{"compound": "clean W(110) vs. amorphous SiO2 with 4.1 OH/nm²", "system": "initial uptake of (cyclopentadienyl)tris(dimethylamido)hafnium after the inhibitor benzenethiol (100 Pa; a full layer wherever it stays), precursor at 10 Pa", "method": "transition-state theory on r2SCAN+rVV10 (no better than guessing on published processes)", "remark": "this method missed its lab check on sticking probabilities; first steps on ideal surfaces, not a film's selectivity; one patch of a glass that a learned potential made; the slab has a lower form; this approach missed its lab check on selectivity; uptake on W(110) is rough", "log10 of the W(110)/SiO2 uptake rate ratio at 150 °C": -5.3, "log10 of the W(110)/SiO2 uptake rate ratio at 250 °C": -6.4, "log10 of the W(110)/SiO2 uptake rate ratio at 350 °C": -7.1}